First-principles data

When W6Ni7 [R-3m] is calculated with r²SCAN, the cell length a is 4.720 angstrom, the c is 25.64 angstrom, the crystallographic density D_x is 15.24 g/cm³, the average nearest-neighbor distance is 2.466 angstrom and the minimum interatomic distance is 2.347 angstrom.